Simulation summary

monoclinic HfO2(001) after amination, with 3.8 bridging NH2 and 3.8 bridging OH per nm², etch step *Hf + *OH + HF(g) → *Hf-F + H2O(g) (HF turning OH into H2O), periodic surface cell, 1.06 nm² in area by r2SCAN+rVV10 (remark: the surface is metastable, as it has a lower form) => qTS(O) of the reacting atom (Bader) -1.35 e, qTS(F) of the reacting atom (Bader) -0.78 e, qTS(H) of the reacting atom (Bader) 0.68 e
gaseous SnH2Ph⁻, singlet, anion of: dihydrido(phenyl)tin by ωB97X-D3(BJ) => central atom–ligand distance d(Sn–H) 1.790 Å, central atom–ligand distance d(Sn–C) 2.226 Å, narrowest C–Sn–H angle 93 °, maximum bond angle θ(C-Sn-H) 94 °, H–Sn–H angle 93 °
interstitial H near the interface of amorphous Al2O3 on amorphous InGa3Zn2O8, 1.4 Å into the amorphous InGa3Zn2O8 from interface 2, bonded to 1 O at charge +1, bonded to 2 Ga at charge -1 by r²SCAN (remark: one site in one model; one charge is only metastable; the same calculation in HSE06 missed its lab check) => thermodynamic charge-state transition energy (+1/0) measured from the valence band top of amorphous InGa3Zn2O8 4.28 eV
O vacancy with 2 added H atoms near the amorphous Al2O3/bixbyite In2O3(001) interface, in bixbyite In2O3, 4.7 Å from interface 1 by TASK (remark: one site in one model; the passivant doesn't stay bonded at the defect; the same calculation in HSE06 missed its lab check) => thermodynamic charge transition level ε(+4/+2) above the valence-band maximum of bixbyite In2O3 1.17 eV